First-principles data

[BEEF-vdW on rescaled rev-vdW-DF2 geometries] Ge in place of one Ni atom 0.1 Å below the Ni/Si-terminated NiSi(010) surface, axes b < a < c, Ge relaxes off the site (remark: the same calculation in rev-vdW-DF2 missed its lab check on pure metals): substitution energy (Ge taken from solid Ge, Ni returned to ferromagnetic solid Ni) = 0.58 eV, segregation energy (from the like site 5.0 Å deep, negative if this site is favored) = -2.52 eV
[BEEF-vdW on rescaled rev-vdW-DF2 geometries] Al-terminated Al3Ti(110) with one Ti atom 4.0 Å below the surface replaced by Ir (remark: the same calculation in rev-vdW-DF2 missed its lab check on pure metals): substitution energy (Ir taken from solid Ir, Ti returned to solid Ti) = -0.34 eV
[RPBE on r2SCAN geometries] Bi on Ta's site in amorphous Cu50Ta50, mean over sites (remark: not checked against measurements; a learned potential made the glass; only 2 sites gave a value): substitution energy (against bulk Bi and bulk Ta) = 1.28 eV
[r2SCAN+rVV10 on rescaled rev-vdW-DF2 geometries] Hf substituting for one Al atom at a depth of 2.9 Å in Al-terminated NiAl(100) (remark: the same calculation in rev-vdW-DF2 missed its lab check on pure metals; the clean slab may be magnetic): substitution energy (Hf taken from solid Hf, Al returned to solid Al) = 0.79 eV
[RPBE on rescaled rev-vdW-DF2 geometries] Ni in place of one N atom 2.4 Å below the N-terminated ε-TaN(10-11) surface (remark: the same calculation in rev-vdW-DF2 missed its lab check on pure metals): substitution energy (Ni taken from ferromagnetic solid Ni, N returned to gaseous NH3 minus 3/2 H2) = 4.22 eV, segregation energy (from the like site 4.8 Å deep, negative if this site is favored) = -0.70 eV
[r2SCAN+rVV10 on rescaled rev-vdW-DF2 geometries] As_Ti in Ti5Si3(0001) (Si/Ti-terminated, site depth 1.1 Å), optimized geometry has As off its nominal site (remark: the same calculation in rev-vdW-DF2 missed its lab check on pure metals; the slab may have a lower magnetic state): substitution energy (As taken from gaseous AsH3 minus 3/2 H2, Ti returned to solid Ti) = 1.06 eV, segregation energy (from the like site 3.8 Å deep, negative if this site is favored) = -0.89 eV
[RPBE on rescaled rev-vdW-DF2 geometries] Zr replacing one Ni atom at a depth of 4.4 Å in Ni-terminated δ-Ni2Si(100), c > a > b cell setting (remark: the same calculation in rev-vdW-DF2 missed its lab check on pure metals; the clean slab may be magnetic): substitution energy (Zr taken from solid Zr, Ni returned to ferromagnetic solid Ni) = 0.50 eV
[r2SCAN meta-GGA] substitutional palladium on an zirconium site in a-Ni50Zr50, sample mean, one value per site (remark: not checked against measurements; a learned potential made the glass; only 2 sites gave a value): substitution energy (against bulk Pd and bulk Zr) = -0.53 eV